gas-phase dissociative electron attachment e⁻ + WCl5(SMe) → WCl4(SMe) + Cl⁻ by r2SCAN-D4//ωB97X-D3(BJ) (remark: not checked against measurements) => minimum energy thermochemically required for the reaction at 0 K -1.45 eV
uncharged aqueous species [MoO₂(C₆H₄NO₂)(OH)(H₂O)], octahedral, singlet, ligand bound by 1 carboxyl O and 1 ring N; ligand, in any protonation state: picolinate by ωB97M-V/SMD//B3LYP-D4 with 12 explicit outer waters (remark: a structure keeps a stray imaginary mode) => total IAO charge on the outer water molecules 0.11 e
amorphous In-Ga-Zn-O (In:Ga:Zn = 3:1:2), In atom (neighbours O at 2.08, 2.09, 2.12, 2.19 and 2.33 Å; nearest metal Ga at 3.15 Å; 2.22 Å from the defect) at an O vacancy (charge +1; the missing O was bonded to 4 In; nearest metals In at 1.9 Å, In at 2.2 Å, In at 2.3 Å, In at 2.4 Å and Ga at 3.4 Å) by HSE06 on r2SCAN geometries (remark: not checked against measurements; a learned potential made the glass; it may ionize in a larger cell; this method's Ga and In couplings were 30 to 70% too small in two measured radicals; the isotropic part lacks core polarization) => ¹¹⁵In Fermi contact hyperfine coupling 113 MHz, smallest-magnitude principal value of the ¹¹⁵In hyperfine tensor 106 MHz, ¹¹⁵In hyperfine coupling tensor principal component (intermediate in magnitude) 109 MHz, A_max(¹¹⁵In) (hyperfine principal value of largest magnitude) 124 MHz
perovskite BaTiO₃:Sn (4 Sn_Ti per 8 f.u.), single SQS, fully relaxed, space group Cc, pseudocubic a ≤ b ≤ c by LDA (remark: not checked against measurements) => unit-cell dimension a 4.016 Å, b-axis lattice constant 4.022 Å, lattice parameter c 4.022 Å, V/f.u. 64.96 Å³, average bond angle at the anions bridging octahedra 176.8 degrees
aqueous Si(OH)₃-OSiH₃ + H₂SO₄ reaction (Si–O cleavage, SiO₂ cluster model), 3 extra explicit H2O, [preassociated etchant] = 1 M, associative mechanism by ωB97M-V/C-PCM//B3LYP-D4 (remark: this method missed its lab check) => Gibbs free energy of the reactant complex relative to the separated reactants at 25 °C 7.5 kJ/mol, ΔG(separated reactants → intermediate adduct) at 25 °C 61.5 kJ/mol, Gibbs free energy of TS2 (Si–O bond cleavage) relative to the separated reactants at 25 °C 65.0 kJ/mol, relative free energy of the product complex (PC) at 25 °C, with the sum of the isolated reactants set to zero 32.5 kJ/mol
Pca2_1 HfO₂ (101) slab in vacuum (8 cation layers), polarization along c, 1 F⁻ adsorbed on the positive surface and 1 H⁺ on the negative surface per 36 Å² cell by r2SCAN+rVV10 (remark: not checked against measurements) => effective coordination number (ECN) in cation layer 7, counting from the positively polarised face 6.5, effective coordination number (ECN) in cation layer 8, counting from the positively polarised face 5.1
the third intermediate in the aqueous cleavage of the Ge-O bond of Ge(OH)F2-OGe(OH)3 (a cluster model of GeO2) by HF, 3 further explicit waters, etchant at 1 mol/L, associative path; at this point: adduct by ωB97M-V/SMD//B3LYP-D4 => Wiberg bond index of the Ge–O bond to the leaving group 0.39, partial charge on the central Ge from IAO population analysis 1.83 e, charge of the departing O atom in the intrinsic atomic orbital basis -0.78 e
the gas-phase reaction Hf(N(CH3)2)3Cp + SiH(NH2)3 → HfH(N(CH3)2)2Cp + Si(NH2)3(N(CH3)2), second reactant: a molecular model of a hydride on nitride; surface modeled: silicon nitride by transition-state theory with Eckart tunneling on ωB97M-V//ωB97X-D3(BJ) (remark: not checked against measurements) => decadic logarithm of the reaction rate constant in cm³ per molecule per second at 100 °C in the high-pressure limit -21.5, decadic logarithm of the reaction rate constant in cm³ per molecule per second at 200 °C in the high-pressure limit -20.7, decadic logarithm of the reaction rate constant in cm³ per molecule per second at 300 °C in the high-pressure limit -20.2, decadic logarithm of the reaction rate constant in cm³ per molecule per second at 400 °C in the high-pressure limit -19.8